Simulation summary

r2SCAN shifted to the HSE06 gap predicts that Cs2AgZn(SCN)5 [Pmn21, #31] has an optical absorption edge at 1 μm⁻¹ (direct transitions only) of 4.24 eV, a calculated blueshift of the absorption onset from the bandgap of 0.07 eV, an optical absorption edge at 10 μm⁻¹ (direct transitions only) of 4.85 eV, an α at 589 nm (direct transitions only) of 0.00 per μm and a theoretical maximum power conversion efficiency of a 0.5 μm thick solar cell from direct absorption of 0.0 %.
r2SCAN+rVV10 predicts that Y3In3ZrSe8 [R-3m, #166] has a hole eff. mass (ab plane) of 0.41 m_e and a hole mass parallel to the c-axis of 0.13 m_e.
r²SCAN gives Ni2Pd6Zn [Fmmm, #69] a mean Bader charge on nickel atoms of 0.31 e, a mean Bader charge on palladium atoms of -0.20 e and a mean Bader charge on zinc atoms of 0.55 e.
r²SCAN predicts that Y2PdGa7 [P4mm, #99] has an yttrium 4d occupation number per atom of 2.0, an occupied Y 4d band centre relative to E_F of -2.70 eV, a palladium 4d occupation number per atom of 9.2, an occupied Pd 4d band centre relative to E_F of -3.96 eV, a gallium 4s occupation number per atom of 1.0 and an occupied Ga 4s band centre relative to E_F of -7.09 eV.
r2SCAN+rVV10 gives C5H5CoN2S2 [P21/c, #14] a calculated E_g (direct) of 1.78 eV.
r²SCAN predicts that La3Zn3Al2 [Cmcm, #63] has a Fermi-level density of states of 0.61 per eV per atom.
r²SCAN gives Ti10Ge7 [P-31m, #162] a formation energy per atom of -0.7 eV per atom.
r2SCAN+U+rVV10 predicts that TlMnInI4 [P21/m, #11] has an effective mass of holes at 4° to the ab-plane normal of 0.44 m_e, a m_h* (4° from a) of 0.66 m_e and a hole effective mass along b of 1.9 m_e.
r²SCAN predicts that NaLa5S8 [I-4, #82] has a bulk elastic modulus of 67 GPa.
r²SCAN predicts that AuSbO3 [C2/m, #12] has a percentage of solar radiation absorbed by an opaque slab of 86 %, a daylight transmittance of a 10 nm film of 93 %, a hyperbolic bandwidth of 0.00 eV and an average interband dielectric loss factor ε″ over the 800–2500 nm band of 0.18.
r²SCAN gives Ca3Mg4 [P63/m, #176] a L* (CIELAB colour) of 92, a CIE a* of -2, a CIELAB yellow-blue coordinate b* of 7 and a CIE 1976 a,b chroma of 8.
r2SCAN + spin-orbit coupling gives C15H12Cl2O2 [P-1, #2] a r2SCAN+SOC band gap of 3.89 eV.
r2SCAN+rVV10 gives NbICl3 [Immm, #71] a VB1–VB2 splitting of 0.57 eV.
r2SCAN+rVV10 gives Tl2CeSnTe4 [P2/m, #10] an intraband plasma frequency of 1.54 eV, a root-mean-square Fermi velocity of 1.60 ×10⁵ m/s, a product of electrical resistivity ρ and carrier mean free path λ of 59.3 ×10⁻¹⁶ Ω m², a minimum plasma frequency of 0.82 eV, a maximum plasma frequency of 2.08 eV and a best-axis ρλ of 36.1 ×10⁻¹⁶ Ω m².
r²SCAN gives 119Sn Mössbauer spectroscopy of Pd4SnGe3 [Pm, #6] a Sn isomer shift relative to CaSnO3 or SnO2 of 1.91 mm/s, a Sn quadrupole splitting of 0.81 mm/s, an electric field gradient (EFG) V_zz at tin nuclei of -9.75 ×10²¹ V/m² and an EFG asymmetry parameter η at the Sn site of 0.03.
r2SCAN shifted to the HSE06 gap gives NaCuP2O7 [Cc, #9] a refractive index extrapolated to infinite wavelength of 1.99, a clamped-ion dielectric permittivity ε(∞) of 3.96, a refractive index at 589 nm of 2.38, a long-wavelength Δn of 0.147, an optical anisotropy Δn (589 nm) of 0.202 and an optical absorption edge at 1 μm⁻¹ (direct transitions only) of 2.28 eV.